Compound; Space group; System; Theory; Result
monoclinic RbLiCuAs; P21/m; (001)-plane biaxial strain: +3%; GGA-PBEsol; calculated Eg^dir 0.781 eV
monoclinic La4TiPS2; P2/m; -; GGA-PBEsol; magnetization M 0.34 μB per atom